Simulation summary

gas-phase reaction HfCp2(OiPr)2 → HfCp2(OH)(OiPr) + propene by PBE0-D3(BJ) (remark: not checked against measurements) -> reaction enthalpy at 298 K 80.2 kJ/mol, reaction entropy at 298 K and 1 bar 193 J/(mol K)
gas-phase reaction In(NEtMe)3 + H2O → In(NEtMe)2(OH) + HNEtMe by ωB97M-V//PBE0-D3(BJ) (remark: not checked against measurements) -> reaction enthalpy at 298 K -24.2 kJ/mol, Gibbs energy of reaction at 298 K and 1 bar -36 kJ/mol, Gibbs energy of reaction at 500 K and 1 bar -45 kJ/mol, Gibbs energy of reaction at 700 K and 1 bar -55 kJ/mol
gas-phase reaction Nb(NtBu)(NEt2)3 + H2O → Nb(NtBu)(NEt2)2(OH) + HNEt2 by ωB97M(2)//PBE0-D3(BJ) (remark: not checked against measurements) -> reaction enthalpy at 298 K -47.1 kJ/mol
gas-phase reaction SiCl3(NMe2) → SiHCl3 + MeN=CH2 by ωB97M-V//PBE0-D3(BJ) (remark: not checked against measurements) -> reaction enthalpy at 298 K 169.4 kJ/mol, Gibbs energy of reaction at 298 K and 1 bar 121 kJ/mol, Gibbs energy of reaction at 500 K and 1 bar 87 kJ/mol, Gibbs energy of reaction at 700 K and 1 bar 53 kJ/mol
gas-phase reaction ZrCl3(NiPr2) → ZrHCl3 + iPrN=CMe2 by CCSD(T)//PBE0-D3(BJ) (remark: not checked against measurements) -> reaction enthalpy at 298 K 225.1 kJ/mol
gas-phase reaction SnMe(NMe2)3 + NH3 → Sn(NH2)(NMe2)3 + CH4 by ωB97M-V//PBE0-D3(BJ) (remark: not checked against measurements) -> reaction enthalpy at 298 K -18.6 kJ/mol, Gibbs energy of reaction at 298 K and 1 bar -15 kJ/mol, Gibbs energy of reaction at 500 K and 1 bar -13 kJ/mol, Gibbs energy of reaction at 700 K and 1 bar -12 kJ/mol
gas-phase reaction Al(hfac)Cl2 → AlCl2 + hfac, hfac: hexafluoroacetylacetonate by r2SCAN-D4//PBE0-D3(BJ) (remark: not checked against measurements) -> reaction enthalpy at 298 K 562.2 kJ/mol
gas-phase reaction between SiH2Cl2 and SiH2 yielding the insertion product SiH2ClSiH2Cl by PBE0-D3(BJ)//ωB97X-D3(BJ) -> reaction enthalpy at 298 K -237.4 kJ/mol